Computed values

| Compound | Space group | Case | Functional | Remark | ΔE_f (q = +1, E_F = E_VBM) at a hydrostatic volume change ΔV/V_0 = -1.5% [meV] | ΔE_f (q = +1, E_F = E_VBM) at a hydrostatic volume change ΔV/V_0 = +1.5% [meV] | Change in defect formation energy at -2% biaxial strain in the (001) plane for charge state +1, with the Fermi level at the VBM [meV] | Change in defect formation energy at +2% biaxial strain in the (001) plane for charge state +1, with the Fermi level at the VBM [meV] | Change in defect formation energy at -1% strain under uniaxial stress along [110], charge state +1, Fermi level at the VBM [meV] | Change in defect formation energy at +1% strain under uniaxial stress along [110], charge state +1, Fermi level at the VBM [meV] |
|---|---|---|---|---|---|---|---|---|---|---|
| CaF2 | Fm-3m | vacancy of F, in its lowest form at each charge | DFT-HSE06 | not checked against measurements | 3 | -6 | 49 | 83 | 7 | 11 |